Simulation summary

the gas-phase protolysis Ti(N(CH3)2)2Cl2 + HCOOH → Ti(N(CH3)2)(HCOO)Cl2 + HN(CH3)2 by PBE0-D3(BJ)//ωB97X-D3(BJ) (remark: the same calculation in ωB97M-V missed its lab check on transition metals' reaction enthalpies) => 298 K reaction enthalpy -32.7 kJ mol⁻¹
the gas-phase protolysis BCl3 + CH3C(O)OH → BCl2OC(CH3)(O) + HCl by r²SCAN-D4//ωB97X-D3(BJ) => 298 K reaction enthalpy -15.0 kJ mol⁻¹